Calculated properties

r²SCAN predicts that Li3Y2TiS6 (space group C2/m) has a cell volume per atom of 19.2 Å³/atom.

r2SCAN+rVV10 gives CsYPuBr6 (space group P-31c) a cell volume per atom of 41.0 Å³/atom.